DFT results

Within HSE06+D3(BJ), Mg4Al3GaTe4Se6 [Cm] (remark: doubtful: it includes the strain energy of another functional's geometry) is found to have an E_mix (ref. Mg2Ga2Te2Se3 and Mg2Al2Te2Se3, both P-3m1) of 0.132 meV atom⁻¹.